Sn$_2$Ge$_4$SiC (Fmm2), +2.4% uniaxial strain along [001] by DFT-r2SCAN → longest C bond length in the first coordination shell 2.242 Å, mean strain normal to the load axis -0.643 %
Co$_2$C (Pnnm) by DFT-r2SCAN → longest C bond length in the first coordination shell 1.884 Å
V$_3$C$_2$N (Immm), +1.5% biaxial strain in the (001) plane by DFT-r2SCAN → longest C bond length in the first coordination shell 2.092 Å, relative change in the (001) interplanar spacing -0.885 %
Si$_3$CSn$_2$ (Imm2), -0.75% biaxial strain in the (100) plane by DFT-r2SCAN → longest C bond length in the first coordination shell 2.289 Å, relative change in the (100) interplanar spacing 0.533 %
CS$_2$ (Cmce), at 3 GPa by HSE06+D3 → longest C bond length in the first coordination shell 1.539 Å, relative change in volume ΔV/V$_0$ -27.22 %
Ti$_6$Zr$_3$CN$_2$ (C2/m), +2.4% biaxial strain in the (001) plane by DFT-r2SCAN → longest C bond length in the first coordination shell 2.349 Å, relative change in the (001) interplanar spacing -1.400 %
ordered Si$_{1.5}$Ge$_{0.5}$C$_3$ (Cm), -1.5% biaxial strain in the (100) plane by DFT-HSE06 → longest C bond length in the first coordination shell 1.892 Å, relative change in the (100) interplanar spacing 0.656 %
GeNb$_3$C$_3$Sn (Pmm2) by r2SCAN+rVV10 → longest C bond length in the first coordination shell 2.171 Å
Ta$_6$C$_5$ (C2/m), -1% biaxial strain in the (001) plane by DFT-r2SCAN → longest C bond length in the first coordination shell 2.241 Å, relative change in the (001) interplanar spacing 0.742 %
Al$_4$CO$_4$ (Cmc2$_1$), +0.5% biaxial strain in the (001) plane by DFT-r2SCAN → longest C bond length in the first coordination shell 1.959 Å, relative change in the (001) interplanar spacing -0.429 %
VW2CN2 (C2), at 10 GPa by DFT-r2SCAN → longest C bond length in the first coordination shell 2.152 Å, relative change in volume ΔV/V$_0$ -2.427 %
ZrSi$_2$C$_3$ (Imm2), +3% uniaxial strain along [010] by DFT-HSE06 → longest C bond length in the first coordination shell 2.149 Å, mean strain normal to the load axis -1.124 %
SiC (Imm2), at 2 GPa by DFT-r2SCAN → longest C bond length in the first coordination shell 1.622 Å, relative change in volume ΔV/V$_0$ -1.011 %
PbSi$_3$CGe$_3$ (Pmm2), +1.2% biaxial strain in the (100) plane by DFT-r2SCAN → longest C bond length in the first coordination shell 1.910 Å, relative change in the (100) interplanar spacing -0.500 %
CClN (Pmmn), at 6 GPa by HSE06+D3 → longest C bond length in the first coordination shell 1.155 Å, relative change in volume ΔV/V$_0$ -29.12 %
AgCNS (Pnnm), -1.5% biaxial strain in the (001) plane by DFT-HSE06 → longest C bond length in the first coordination shell 1.158 Å, relative change in the (001) interplanar spacing 1.097 %